First-principles data

| Compound | Space group | Case | Functional | Remark | Result |
|---|---|---|---|---|---|
| a-InGaZnO4 cooled at a rate of 3 × 10¹² K/s | - | O atom (bonded to 2 In and 1 Zn; to 2 In and 2 Zn without the defect; 3.69 Å from the defect) at an O vacancy with one H 3.6 Å away (charge -1; as H on metal; the missing O was bonded to 2 In and 1 Zn; the metals nearest to the vacant site are Zn at 1.4 Å, Ga at 1.5 Å, In at 2.4 Å, Zn at 2.9 Å and Zn at 3.5 Å) | LAK on r²SCAN geometries | such values missed their lab check; a learned potential made the glass; metals trap two of the electrons, and in HSE06 such forms are almost never as stable as charge +1; the sign means little, as η is near 1 | quadrupole coupling C_Q of ¹⁷O -2.84 MHz |
| iridium oxide | P4_2/mnm | S at an interstitial site, most stable site, S takes a site of O and pushes that atom out, S next to 1 O, host O displaced off the lattice sites | r2SCAN | - | Bader charge of S 0.70 e; Bader volume of S 11.0 Å³ |
| reaction Ru(acac)2(CO)2* + O* → Ru(CH3C(O)CHC(CH2)O)(acac)(CO)2* + OH* on Ru(10-11) | - | acac: acetylacetonate | optB88-vdW//rev-vdW-DF2 | this method puts whole depositions too far uphill | reaction energy (each species adsorbed separately) -0.33 eV |
| Mo(100) with F at the transition state for inward diffusion | - | the most weakly bound atom of an adsorbed layer of 10.1 F atoms/nm² (8 per cell), with the others left on the surface, between its most stable site up to 2.15 Å deep and that 2.15 to 4.3 Å deep | rev-vdW-DF2 | - | vibrational frequency of F in the fixed host (lower of two modes across the path) 456 cm⁻¹; vibrational frequency of F in the fixed host (higher of two modes across the path) 574 cm⁻¹ |